Calculated properties

Task: estimate the HSE06 on r2SCAN+rVV10 geometries result for polar orthorhombic (Pca21) ZrO2 with Ba on 6.25% of the cation sites and compensating vacancies on 3.12% of the O sites ((001) film at -2% biaxial strain, one quasi-random Zr30Ba2O62 cell, uniform polarization reversal through the tetragonal structure) (remark: not checked against measurements; the tetragonal structure is distorted; the reversed state isn't stable).
Answer: barrier to reach the tetragonal phase 32.1 meV per formula unit

Q: What does HSE06 on r2SCAN+rVV10 geometries give for polar orthorhombic (Pca21) ZrO2 with Tb on 12.5% of the cation sites and compensating vacancies on 3.12% of the O sites (stress-free, one quasi-random Zr28Tb4O62 cell, uniform polarization reversal through the tetragonal structure) (remark: not checked against measurements; a more distorted form of the stress-free polar phase is lower; the reversed state isn't stable)?
A: The barrier to reach the tetragonal phase is 7.1 meV per formula unit.